Computed values

When a P4mm PbTiO3(001) slab between two SrO-terminated SrRuO3(001) electrodes held at the same potential (17 cation planes thick, ending in TiO2, cubic perovskite SrRuO3 strained to fit the film, abrupt single-domain model, planes counted from the interface that the polarization points away from) is calculated with r2SCAN+rVV10 (remark: not checked against measurements), the out-of-plane polar shift between the cation and anion sublattices at cation layer 7 is 0.17 Å, the out-of-plane polar shift between the cation and anion sublattices at cation layer 8 is 0.19 Å, the out-of-plane polar shift between the cation and anion sublattices at cation layer 9 is 0.17 Å, the out-of-plane polar shift between the cation and anion sublattices at cation layer 10 is 0.19 Å, the out-of-plane polar shift between the cation and anion sublattices at cation layer 11 is 0.17 Å and the out-of-plane polar shift between the cation and anion sublattices at cation layer 12 is 0.19 Å.